PET-MAD-S 1.6 (machine-learned potential) predicts that Y₃ZnAl₂ (P4/mmm, tetragonal) (remark: without LO-TO splitting) has a highest-frequency Γ mode without LO–TO splitting of 241 cm⁻¹.

PBEsol predicts that pyrite-type GeN₂ (Pa3̄, cubic) (pressure: 15 GPa) (remark: without LO-TO splitting) has a highest-frequency Γ mode without LO–TO splitting of 1047 cm⁻¹.

r2SCAN gives Ca2In2O5 (I-42m) (remark: without LO-TO splitting) a highest-frequency Γ mode without LO–TO splitting of 668 cm⁻¹.

MACE-MPA-0+D3(BJ) (machine-learned potential) gives Sr₃BaS₄ (P4/mmm, tetragonal) (remark: without LO-TO splitting) a highest-frequency Γ mode without LO–TO splitting of 250 cm⁻¹.